Calculated properties

crystal	symmetry	functional	result
V₆MoFe	P4/mmm	r2SCAN	atomic volume 13.2 Å³ per atom
Sr₃CuGe₂	Pnma	r2SCAN	plasma energy 1.84 eV; Fermi velocity vF (rms) 2.47 ×10⁵ m/s; ρ·λ 41.3 ×10⁻¹⁶ Ω m²; minimum plasma frequency 0.63 eV; ωp,max 3.03 eV; ρλ along the most favorable axis 16.3 ×10⁻¹⁶ Ω m²
Ba₆As₃Br₂Cl	P3̄m1	r2SCAN+rVV10	EFG Vzz (Br) -2.42 ×10²¹ V/m²; quadrupole asymmetry parameter for bromine 0.00; magnitude of e²qQ/h at the Br site 18.1 MHz; highest ν_NQR(Br) 9.03 MHz; EFG Vzz (Cl) -1.84 ×10²¹ V/m²; quadrupole asymmetry parameter for chlorine 0.00
Mg₃VNi₂	Fd3̄m	r2SCAN	atomic volume 15.5 Å³ per atom
Pb2HgCrO6	P-1	r2SCAN+rVV10	average partial charge on lead by Bader partitioning 1.45 e; average partial charge on mercury by Bader partitioning 1.00 e; average partial charge on chromium by Bader partitioning 2.16 e; average partial charge on oxygen by Bader partitioning -1.01 e
Sc₂NiCuC	P4/mmm	r2SCAN	volume-normalized absorption cross section of a small nanosphere in water (400–700 nm) 20 μm²/μm³; volume-normalized absorption cross section of a small nanosphere in water (700–1350 nm) 8.6 μm²/μm³
Hf₈RhPd₃	P4/mmm	r2SCAN	nearest-neighbour Hf–Rh distance 2.83 Å; nearest-neighbour Hf–Pd distance 2.87 Å
BaAsF5	Pbcm	r2SCAN	CBM effective mass 1.20 m_0